Au2RuO5 [I4mm], at the lattice parameters of RuCu2O5 / PBEsol+DMFT / largest screened d-shell local moment in the paramagnetic phase 0.559 Bohr magnetons / instantaneous d-shell moment (maximum over sites) 1.581 Bohr magnetons / quasiparticle mass enhancement 1.392
RhRu9 [P-6m2] / PBEsol+DMFT / largest screened d-shell local moment in the paramagnetic phase 0.125 Bohr magnetons / instantaneous d-shell moment (maximum over sites) 1.596 Bohr magnetons / quasiparticle mass enhancement 1.179
Sn4Fe3Mn [R3] / PBEsol+DMFT / largest screened d-shell local moment in the paramagnetic phase 2.656 Bohr magnetons / instantaneous d-shell moment (maximum over sites) 3.018 Bohr magnetons
PbCr [P21] / PBEsol+DMFT / largest screened d-shell local moment in the paramagnetic phase 4.449 Bohr magnetons / instantaneous d-shell moment (maximum over sites) 4.519 Bohr magnetons
MnS2 [P63mc] / PBEsol+DMFT / largest screened d-shell local moment in the paramagnetic phase 2.820 Bohr magnetons / instantaneous d-shell moment (maximum over sites) 3.111 Bohr magnetons
FeCaOTe [P21/m], biaxial ε∥ = -1%, (001) plane / PBEsol+DMFT / largest screened d-shell local moment in the paramagnetic phase 3.764 Bohr magnetons / instantaneous d-shell moment (maximum over sites) 3.799 Bohr magnetons
GaNiCo8Nb2 [P3m1] / PBEsol+DMFT / largest screened d-shell local moment in the paramagnetic phase 0.653 Bohr magnetons / instantaneous d-shell moment (maximum over sites) 1.743 Bohr magnetons / quasiparticle mass enhancement 1.633
CrFeIr2 [Pmmm], +3% biaxial strain in the (001) plane, other dimensions held / PBEsol+DMFT / largest screened d-shell local moment in the paramagnetic phase 1.782 Bohr magnetons / instantaneous d-shell moment (maximum over sites) 2.397 Bohr magnetons / quasiparticle mass enhancement 2.842
Fe4CoZn5 [P4/mmm], on the lattice of Fe4CoAl5 / PBEsol+DMFT / largest screened d-shell local moment in the paramagnetic phase 1.656 Bohr magnetons / instantaneous d-shell moment (maximum over sites) 2.173 Bohr magnetons / quasiparticle mass enhancement 3.516
CuPt2Co3 [C2/m] / PBEsol+DMFT / largest screened d-shell local moment in the paramagnetic phase 1.359 Bohr magnetons / instantaneous d-shell moment (maximum over sites) 1.804 Bohr magnetons / quasiparticle mass enhancement 3.145
Mn3Ge [Pm-3m], +3% [001] uniaxial strain / PBEsol+DMFT / largest screened d-shell local moment in the paramagnetic phase 2.026 Bohr magnetons / instantaneous d-shell moment (maximum over sites) 2.667 Bohr magnetons
Co3Ni [Pmmn] / PBEsol+DMFT / largest screened d-shell local moment in the paramagnetic phase 0.836 Bohr magnetons / instantaneous d-shell moment (maximum over sites) 1.624 Bohr magnetons / quasiparticle mass enhancement 2.260